Within PBEsol, tetragonal ordered LiIn₀.₅Ga₀.₅S₂ (No. 121) is found to have a lowest optical phonon at the zone centre (negative if imaginary) of 87.54 cm⁻¹, an onset of strong absorption (10 per μm) of 3.206 eV, a reflectance at 589 nm of 20.24 %, a refractive index at 589 nm of 2.634, an extinction coefficient at 589 nm of 0.053 and a refractive index at 193 nm of 2.454.